Simulation summary

With DFT-r2SCAN, we obtain for Ga$_{3}$Mg$_{5}$ in #140 a density of 3.49 g/cm³, an energy above competing phases of 40 meV/atom, a cohesive energy of 2.26 eV/atom and a states at Fermi level of 0.39 per eV per atom.
Calculations on Li2PdSn in F-43m with r2SCAN+rVV10 yield a shear modulus of 32 GPa and a Young's modulus of 84 GPa.
With DFT-r2SCAN, we obtain for AuInSnTe4 in I-4 a density of 6.45 g/cm³, an energy above competing phases of 14 meV/atom and a cohesive energy of 2.84 eV/atom.
Calculations on manganese ditelluride (MnTe$_{2}$) in #164 with DFT-r2SCAN yield a ratio of the second-greatest to the greatest of the three principal plasma energies of 1, a share of sunlight that a flat surface absorbs of 50 %, a transmittance of daylight through a film 10 nm thick of 35 %, a plasmonic quality −ε1/ε2 at 633 nm of 0.03, a reflectance at 633 nm of 52 % and a contrast of the reflectance between polarisations at 633 nm of 2 points.